## thermal ALD of Cu on Cu(111) from Cu(hfac)(cod), then chd, doses: 10 Pa for 2 s then 100 Pa for 10 s, with 5 s purges, chd: 1,3-cyclohexadiene, cod: 1,5-cyclooctadiene, hfac: hexafluoroacetylacetonate
a mean-field microkinetic model on r2SCAN+rVV10//rev-vdW-DF2 (worse than guessing on published processes) results
remark: this model missed its lab check; the precursor already loosens a ligand as it lands; the model has no sink for the precursor's carbon, so any that stays limits growth; self-limited growth, with solid C favoured; growth that counts as self-limited may still rise with the dose
net Cu growth per cycle (200 °C): 4.0 atoms/nm²